Computed values

monoclinic molybdenum diarsenide (MoAs₂) [C2/m]
functional: r²SCAN
mean distance from the Mo site to its 11 nearest neighbours: 2.802 Å